{"compound": "V12MoRu3", "space_group": "P4/mmm, tetragonal", "method": "DFT-r2SCAN", "real part of the dielectric constant at a wavelength of 633 nm": -1.8, "imaginary permittivity ε″ at 633 nm": 35}
{"compound": "Zr4NbRu5", "space_group": "P4/mmm, tetragonal", "method": "DFT-r2SCAN", "real part of the dielectric constant at a wavelength of 633 nm": 8.1, "imaginary permittivity ε″ at 633 nm": 24}
{"compound": "NiPd2Al3", "space_group": "P4/mmm", "method": "DFT-r2SCAN", "real part of the dielectric constant at a wavelength of 633 nm": -4.1, "imaginary permittivity ε″ at 633 nm": 4.0}
{"compound": "LuThPt2", "space_group": "Amm2", "method": "DFT-r2SCAN", "real part of the dielectric constant at a wavelength of 633 nm": -1.6, "imaginary permittivity ε″ at 633 nm": 11}
{"compound": "Y4SiI5", "space_group": "C2/m", "method": "r2SCAN+rVV10", "real part of the dielectric constant at a wavelength of 633 nm": 4.6, "imaginary permittivity ε″ at 633 nm": 7.2}
{"compound": "AgPtSe4", "space_group": "Imma", "method": "r2SCAN+rVV10", "real part of the dielectric constant at a wavelength of 633 nm": 15, "imaginary permittivity ε″ at 633 nm": 14}
{"compound": "Mg3Ir", "space_group": "Pnma, orthorhombic", "method": "DFT-r2SCAN", "real part of the dielectric constant at a wavelength of 633 nm": -5.3, "imaginary permittivity ε″ at 633 nm": 19}
{"compound": "SrCu2Ag", "space_group": "R3m, rhombohedral", "method": "DFT-r2SCAN", "real part of the dielectric constant at a wavelength of 633 nm": -8.2, "imaginary permittivity ε″ at 633 nm": 5.7}